compound, system, functional, remark, result
a-In–Ga–Zn–O with cation ratio In:Ga:Zn = 1:4:1, "Zn atom (with a share of the trapped electrons; neighbours O at 1.89, 1.95 and 2.09 Å; nearest metal In at 2.61 Å; 3.49 Å from the defect) at interstitial H (charge -1; as a hydroxyl; nearest metals Ga at 2.3 Å, Ga at 2.5 Å, Ga at 2.5 Å, Ga at 2.9 Å and In at 3.3 Å)", LAK ΔSCF on r2SCAN geometries, "not checked against measurements; a learned potential made the glass; metals trap two of the electrons, and in HSE06 such forms are almost never as stable as charge +1; includes a lasting rearrangement of the glass; without the cell's charged background, about 0.2 eV higher per unit of positive charge", Zn 2p core-level shift (CLS) from the mean Zn binding energy in the pristine film -0.48 eV
a-GaZnO (Ga:Zn = 1:1), "Zn atom (neighbours O at 1.92, 2.03 and 2.07 Å; H at 1.60 Å; nearest metal Zn at 2.56 Å; 1.6 Å from the defect) at interstitial H (charge -1; as H on metal; nearest metals Zn at 1.6 Å, Zn at 1.8 Å, Ga at 2.9 Å, Zn at 3.2 Å and Zn at 3.3 Å)", HSE06 ΔSCF on r2SCAN geometries, "not checked against measurements; a learned potential made the glass; usually not the lowest form at this charge; without the cell's charged background, about 0.2 eV higher per unit of positive charge", Zn 2p core-level shift (CLS) from the mean Zn binding energy in the pristine film -0.01 eV
amorphous In-Zn oxide (In:Zn = 1:1), "Zn atom (neighbours O at 2.01, 2.03 and 2.07 Å; H at 1.73 Å; nearest metal Zn at 3.06 Å; 1.73 Å from the defect) at an O vacancy holding one H (charge -1; as H on metal; the missing O was bonded to 1 In and 2 Zn; nearest metals Zn at 1.7 Å, In at 1.9 Å, Zn at 2.0 Å, Zn at 3.1 Å and Zn at 3.4 Å)", HSE06 ΔSCF on r2SCAN geometries, "not checked against measurements; a learned potential made the glass; it may ionize in a larger cell; metals trap two of the electrons, and in HSE06 such forms are almost never as stable as charge +1; without the cell's charged background, about 0.2 eV higher per unit of positive charge", Zn 2p core-level shift (CLS) from the mean Zn binding energy in the pristine film 0.23 eV
a-InZnO (In:Zn = 1:2), "Zn atom (neighbours O at 1.86, 1.88 and 1.93 Å; nearest metal Zn at 2.86 Å; 2.34 Å from the defect) at an O vacancy (charge +2; the missing O was bonded to 2 In and 2 Zn; nearest metals Zn at 2.1 Å, Zn at 2.3 Å, In at 2.4 Å, In at 2.4 Å and Zn at 2.8 Å)", LAK ΔSCF on r2SCAN geometries, "not checked against measurements; a learned potential made the glass; includes a lasting rearrangement of the glass; without the cell's charged background, about 0.2 eV higher per unit of positive charge", Zn 2p core-level shift (CLS) from the mean Zn binding energy in the pristine film 0.82 eV
a-InZnO (In:Zn = 1:3), "Zn atom (neighbours O at 1.95, 1.98 and 2.02 Å; H at 1.76 Å; nearest metal Zn at 2.90 Å; 1.76 Å from the defect) at an O vacancy holding two H (charge +2; as one H on metal and a hydroxyl; the missing O was bonded to 4 Zn; nearest metals Zn at 1.9 Å, Zn at 1.9 Å, Zn at 2.1 Å, Zn at 3.2 Å and Zn at 3.4 Å)", HSE06 ΔSCF on r2SCAN geometries, "not checked against measurements; a learned potential made the glass; without the cell's charged background, about 0.2 eV higher per unit of positive charge", Zn 2p core-level shift (CLS) from the mean Zn binding energy in the pristine film 0.75 eV
a-In–Ga–Zn–O with cation ratio In:Ga:Zn = 2:1:3, "Zn atom (neighbours O at 1.93, 2.02 and 2.05 Å; H at 1.59 Å; nearest metal In at 2.82 Å; 1.59 Å from the defect) at an O vacancy holding two H (charge 0; as two H on metals; the missing O was bonded to 1 Ga and 3 Zn; nearest metals Zn at 1.9 Å, Zn at 2.0 Å, Zn at 2.5 Å, Ga at 3.2 Å and Zn at 3.3 Å)", HSE06 ΔSCF on r2SCAN geometries, not checked against measurements; a learned potential made the glass, Zn 2p core-level shift (CLS) from the mean Zn binding energy in the pristine film -0.05 eV
a-In–Ga–Zn–O with cation ratio In:Ga:Zn = 3:2:1, "Zn atom (neighbours O at 1.98, 2.01, 2.04, 2.12 and 2.22 Å; nearest metal In at 3.06 Å), defect-free, quenched sample 6", r2SCAN ΔSCF, not checked against measurements; a learned potential made the glass, Zn 2p core-level shift (CLS) from the mean Zn binding energy in the pristine film -0.47 eV
corundum (Al₂O₃), "zinc–silicon defect pair (ZnAl–SiAl), charge 0, atom: Zn with 6 O at 1.91 to 2.25 Å, part of the defect", r2SCAN ΔSCF, "such values missed their lab check, which had only other elements", Zn 2p core-level binding energy shift relative to substitutional Zn on the Al site in charge state -1 0.61 eV; initial-state Zn 2p binding-energy shift with respect to the Zn_Al defect with charge -1 0.66 eV; final-state contribution to the Zn 2p core-level shift relative to Zn on the Al site in charge state -1 -0.05 eV